Simulation summary

Task: estimate the PBEsol result for LaCu2Ga3 (space group P6/mmm) (-1.6% biaxial strain in the (10-10) plane) (remark: doubtful).
Answer: strain energy Es 4.751 meV atom⁻¹

Task: estimate the r2SCAN result for LiGdPtGe2 (space group I-4m2).
Answer: shear sound speed (polycrystalline) 2.454 km s⁻¹ and Debye temperature ΘD from the average sound velocity 311.0 K

Task: estimate the r2SCAN result for HfTa3Pd2Si4 (space group Cm).
Answer: V/N 15.3 Å³/atom

Q: What does LDA give for ScSbSe (space group I4/mmm)?
A: The density of electronic states g(E) within roughly 0.2 eV on either side of the Fermi level is 0.081 states/eV per atom.

Q: What does LDA give for Ba2MgS2Br2 (space group I4/mmm)?
A: The direction-averaged hole mass mh (harmonic mean) is 0.787 m0.

Task: estimate the PET-MAD-S 1.6 (machine-learned potential) result for ZnInF6 (space group R-3) (+3.6% shear strain between [0001] and [1-100]).
Answer: strain energy Es 2.059 meV atom⁻¹ and tangential stress 1.362 GPa

Q: What does DD-RSH-CAM give for BeAg2TiS4 (space group I-42m)?
A: The theoretical minimum vertical band gap is 2.723 eV.

Task: estimate the r2SCAN result for AgBi3S6 (space group P-1).
Answer: softest optical mode frequency at q = 0 (negative if unstable) 31.05 cm-1

Q: What does MACE-MPA-0 (machine-learned potential) give for ordered Ta0.5Nb0.5W3 (space group P4/mmm)?
A: The softest optical mode frequency at q = 0 (negative if unstable) is 125.0 cm-1.

Q: What does r2SCAN give for KAg2SbSe4 (space group I-42m) (+0.5% biaxial strain in the (100) plane)?
A: The V/N is 29.0 Å³/atom.

Q: What does r²SCAN+D3(BJ)-ATM+SOC give for ordered Ba0.5Ca0.5AgAs0.5P0.5 (space group C2/m) (remark: doubtful)?
A: The average electron effective mass is 0.65 m0.

Task: estimate the HSE06 result for TlCdRhBr6 (space group P312) (on the lattice of TlCdRhCl6).
Answer: theoretical bandgap 2.28 eV